Calculated properties

Ta diffusing along the (20-21)[1-210] STGB of hcp Ru was studied in PBEsol (remark: the same calculation in r2SCAN missed its lab check), where its migration barrier of the pair of substitutional Ta and a vacancy on Ru sites (along [1-210]) equals 2.20 eV and its migration barrier of the pair of substitutional Ta and a vacancy on Ru sites (along [10-1-4]) equals 3.48 eV.